First-principles data

formula, symmetry, case, theory, result
HfSi, -, "thin (100)-oriented layer, thickness ~14 Å, Sc replacing the outermost Hf atoms", DFT-PBEsol, average DOS within approximately ±0.2 eV of the Fermi level 0.437 states/eV per atom
Ni2Au, C2/m, "(100) surface, slab thickness = 19.6 Å", DFT (LDA), average DOS within approximately ±0.2 eV of the Fermi level 1.635 states/eV per atom; spin polarization around the Fermi energy -75.64 %; maximum local spin moment 0.666 Bohr magnetons